DFT results

rev-vdW-DF2 predicts that the band of the O-H stretch of hydrogen-bonded OH bonded to Si (one mode per cell) at the reacting site after the step O-H* + O-HfI3* → (O)2HfI2* + HI (earlier: HfI4 binds at O-H and loses I as HI) on amorphous SiO$_{2}$ with a surface OH density of 4.1 nm⁻² (cell covering 1.5 square nanometres) (remark: one small patch, and a learned potential made the glass; the product may have lower forms) has a mean length of the stretching bonds of 0.985 Å.
DFT (PBEsol) gives the band of the C-C stretch of CH bonded to two C and Ru (mixed with the bend of CH bonded to two C and Ru; C-C stretch of CH2 bonded to two C; the highest in wavenumber of 3 such; one mode per cell) at the reacting site after the step Si-H* + Ru(EtCp)(dmpd) → Si-Ru(EtCp)* + Hdmpd (dmpd = 2,4-dimethylpentadienyl) on H-passivated Si(100)-2×1 surface made up of H–Si–Si–H dimers (cell covering 1.2 square nanometres) (remark: the product may have lower forms) a mean length of the stretching bonds of 1.432 Å.
DFT (PBEsol) predicts that the band of the Si-N stretch of NH2 bonded to Si (3 modes per cell) at the reacting site after the step N-H* + HfBr4 → N-HfBr3* + HBr on β-Si3N4(0001) with 6.0 NH2 and 6.0 NH per nm² (1.5 nm² cell) (remark: the product may have lower forms) has a mean length of the stretching bonds of 1.734 Å.